compound & symmetry & case & method & adsorption energy of whole H2 in r2SCAN [eV] \\
\hline
Ba3O2Te & Immm & (011)-oriented surface & r2SCAN meta-GGA & -0.10 \\
LiTi5O8 & C2/m & (001) surface & r2SCAN meta-GGA & -0.09 \\
Ni2GaAlSi & P3m1 & (01-11) surface & r2SCAN meta-GGA & -0.13 \\
calcium tin oxide Ca6SnO8 & Fm-3m & (211)-oriented surface & r2SCAN meta-GGA & -0.23 \\
lithium tantalum nitride Li4TaN3 & Ibca & (010)-oriented surface & r2SCAN meta-GGA & -0.14 \\
Co4AsP3 & P21/m & (001)-oriented surface & r2SCAN meta-GGA & -0.19 \\
Fe-Ni-Ga compound FeNiGa6 & Pmn21 & (111)-oriented surface & r2SCAN meta-GGA & -0.82 \\
Mn2Cr5SbO12 & P-1 & (001)-oriented surface & r2SCAN meta-GGA & -0.27 \\
bismuth scandium zirconium sulfide BiSc2ZrS2 & P-3m1 & (01-12)-oriented surface & r2SCAN meta-GGA & -0.21 \\
Sc4AsSe4 & I4/m & (001)-oriented surface & r2SCAN meta-GGA & -0.18 \\
Pd6Ge2Te & P-62c & (10-12)-oriented surface & r2SCAN meta-GGA & -0.29 \\
forsterite (Mg2SiO4) & Pnma & (100) surface & r2SCAN meta-GGA & -0.18 \\
Ni2FeO4 & Fd-3m & (310) surface & r2SCAN meta-GGA & -0.33 \\
barium molybdenum oxide BaMo6O12 & R-3 & (10-11)-oriented surface & r2SCAN meta-GGA & -0.19 \\
ZrZnGa22As24 & Imm2 & (100) surface & r2SCAN meta-GGA & -0.36 \\
rhodium titanium selenide RhTi3Se6 & P-31m & (0001)-oriented surface & r2SCAN meta-GGA & -0.40 \\
KSiON & Cmce & (010) surface & r2SCAN meta-GGA & -0.09 \\
BiRhSe & P213 & (100) surface & r2SCAN meta-GGA & -0.46 \\
Mg3Cu2 & P4132 & (310) surface & r2SCAN meta-GGA & -0.15 \\
lanthanum oxide La2O3 & R-3c & (01-12)-oriented surface & r2SCAN meta-GGA & -0.13 \\
technetium gallium germanide TcGaGe & Cmcm & (001)-oriented surface & r2SCAN meta-GGA & -0.88 \\
Li-Rh-Cd-Sn compound LiRhCdSn & F-43m & (110)-oriented surface & r2SCAN meta-GGA & -0.28 \\
potassium tin oxide K2SnO3 & Pnma & (010)-oriented surface & r2SCAN meta-GGA & -0.12 \\
silver chromium oxide AgCr2O4 & Fd-3m & (100)-oriented surface & r2SCAN meta-GGA & -0.20 \\